We ran r2SCAN+rVV10 on the reaction SiH3CH3(g) → SiH2CH3* + H* (dissociative adsorption) at the two atoms of one dimer (bare Ge and bare Ge) on clean Si(001)-2×1 covered by a two-atomic-layer Ge overlayer (2.36 nm² cell) and found that its product-state bond length of the newly formed Si–Ge bond is 2.37 Å and its product-state bond length of the newly formed H–Ge bond is 1.54 Å.